Calculated properties

gold dialuminide (AuAl$_2$) (Fm-3m), point defect $\mathrm{S_{i}}$, most stable site, S takes a site of Au and pushes that atom out, S next to 4 Al, host Au displaced off the lattice sites, S taken from H2S with release of H2 | r²SCAN+rVV10 on rescaled r²SCAN geometries (remark: not checked against measurements; the lowest interstitial has a host atom off its site, which may take a high barrier to reach; in the undisturbed crystal it would dissolve less, bind to vacancies more strongly and perhaps move faster) | E$_{sol}$ (no ZPE): 1.70 eV | solution energy including r2SCAN zero-point energy: 1.61 eV
α-Al2O3 (R-3c), C on O's site next to Zn on Al's site, charge +2, C1 symmetry, local vibrational mode: the 2nd highest of 2, an asymmetric O-C-O stretch | HSE06 at r²SCAN's lattice (remark: its lab check passed, but had no case like this) | wave number within the harmonic approximation: 1000 1/cm
amorphous SiBCN with 8% H (modelled as Si28B24N54C8H10), reaction B-C + HBr → B-Br + H-C of one molecule with one B-C bond, at one 1.57 Å bond picked as typical, with the attacked B bonded to 2 N and 1 C, and the leaving C to 2 B and 2 Si at angles of 108°, 113° and 114° to the bond | transition-state theory on r²SCAN+rVV10 (remark: not checked against measurements; the glass is a bond-switching model; other bonds change too; no tunnelling or back reaction) | log10 of the pre-exponential factor in s⁻¹ at 25 °C, including the zero-point contribution: 14.4 | log10 of the pre-exponential factor in s⁻¹ at 400 °C, including the zero-point contribution: 13.9 | log10 of the pre-exponential factor in s⁻¹ at 900 °C, including the zero-point contribution: 13.8
zinc-blende GaP (F-43m), Re on Ga's site, net spin 1 μB at charge +1 and 0 μB at charge 0 | HISS (remark: such values missed their lab check) | emission linewidth at 0 K for electron capture by the +1 charge state: 0.13 eV | FWHM at 0 K of the luminescence from hole capture by a centre of charge 0: 0.13 eV
am-In$_2$O$_3$, O atom (neighbours In at 2.16 Å (which has 5 O), In at 2.17 Å (5 O), In at 2.21 Å (5 O), In at 2.22 Å (6 O)), defect-free, quenched sample 6, 1 eV broadening, energy scale calibrated to ZnO's measured peak | r²SCAN with a full core hole (remark: such values missed their lab check; a learned potential made the glass) | O K-edge absorption threshold (taken at a cross-section of 0.25 Mb): 531.85 eV | E$_{centroid}$ (O K-edge XAS, 528–548 eV): 538.04 eV | photon energy of the 1st of 4 absorption maxima at the oxygen K edge: 533.5 eV | O K-edge photoabsorption peak location (no. 2 of 4): 536.6 eV | O K-edge photoabsorption peak location (no. 3 of 4): 539.0 eV | oxygen K-edge absorption peak energy (4th of 4 peaks): 543.9 eV
beta-gallia, point defect $\mathrm{P_{O}}$, on the O site with 3 Ga neighbours at a mean 1.91 Å, net spin 1 μB at charge +2 and 0 μB at charge +1, in a metastable form at charge +1 | HISS (remark: one charge is never the lowest (negative U); such barriers missed their lab check, and real ones can be far lower) | E$_b$,n (classical, CC diagram, q = +2 before capture): 0.37 eV | Marcus activation energy for electron capture by the defect in charge state +2: 0.33 eV
zirconium(III) nitride (ZrN) (Fm-3m), interstitial phosphorus ($\mathrm{P_{i}}$) diffusion, at rest P takes a site of N and pushes that atom out, at the highest saddle for diffusion in three dimensions, P next to 2 N and 2 Zr | DFT (r2SCAN) | nearest P–N separation: 1.88 Å | nearest P–Zr separation: 2.24 Å | d(P–nearest ideal N site): 1.62 Å | P hop length: 3.44 Å
Cl_O defect in a-Ga-Zn-O (Ga/Zn = 2/1), charge -1, as a chloride ion, with two electrons trapped near it, with Cl bonded to Zn at 2.31 Å, Ga at 2.38 Å | DFT (r2SCAN) (remark: a learned potential made the glass) | highest defect-mode frequency in the harmonic, fixed-host approximation: 292 1/cm | Bader charge on that Cl atom: -0.67 e
Ca,W-codoped polar orthorhombic HfO$_2$ (Pca2₁) with 3.12% Ca and 3.12% W on the cation sites, stress-free, one quasi-random Hf30CaWO64 cell, uniform polarization reversal through the tetragonal structure | DFT-LDA (remark: not checked against measurements; probably an upper bound) | ferroelectric switching barrier: 64.1 meV per formula unit
a-In-Zn-O (cation ratio In:Zn = 1:1), O atom (bonded to 3 In and 1 Zn; 3.17 Å from the defect) at an O vacancy holding two H (charge +2; as one H on metal and a hydroxyl; the missing O was bonded to 3 In and 1 Zn; nearest metals Zn at 1.8 Å, In at 2.2 Å, In at 2.3 Å, In at 2.8 Å and In at 3.0 Å) | LAK on r²SCAN geometries (remark: such values missed their lab check; a learned potential made the glass; the sign means little, as η is near 1) | C_Q (e²qQ/h) of ¹⁷O: 1.87 MHz
amorphous 3:2:1 indium-gallium-zinc oxide, O atom (bonded to 1 In, 1 Ga and 1 Zn; 2.78 Å from the defect) at an O vacancy holding one H (charge +1; as H on metal; the missing O was bonded to 1 In, 2 Ga and 1 Zn; nearest metals Ga at 1.8 Å, In at 2.0 Å, Ga at 2.6 Å, Zn at 3.1 Å and Ga at 3.2 Å) | LAK on r²SCAN geometries (remark: such values missed their lab check; a learned potential made the glass) | C_Q (e²qQ/h) of ¹⁷O: 5.43 MHz
amorphous In-Zn oxide (In:Zn = 1:5), Zn atom (bonded to 4 O; 3.77 Å from the defect) at an O vacancy (charge +2; the missing O was bonded to 1 In and 3 Zn; nearest metals Zn at 1.7 Å, Zn at 1.9 Å, Zn at 2.5 Å, In at 2.7 Å and Zn at 3.3 Å) | DFT (r2SCAN) (remark: not checked against measurements; a learned potential made the glass; includes a lasting rearrangement of the glass; without the cell's charged background, about 0.2 eV higher per unit of positive charge; with the core hole its sign may differ) | Zn 1s binding energy shift without final-state effects, relative to the Zn average in the defect-free film: 0.33 eV | change in the atom's initial-state Zn 1s binding energy on introducing the defect: 0.20 eV